Ca3YAu4 (Im-3m), point defect V_{Ca}^{0}, 32-atom cell, from the pure elements; r2SCAN meta-GGA; formation energy: 2.19 eV
In3P2As (P6_3mc), point defect V_{P}^{0} (site 1 of 2), 36-atom cell, from the pure elements; DFT (PBEsol) (remark: doubtful); formation energy: 2.41 eV
MgPtPdAg (Pmmm), point defect V_{Mg}^{0}, 32-atom cell, from the pure elements; SevenNet-l3i5 (machine-learned potential); formation energy: 2.91 eV
CoAl2 (P4/mmm), neutral Al-on-Co antisite, 24-atom cell, Al-rich; DFT-LDA; formation energy: 1.20 eV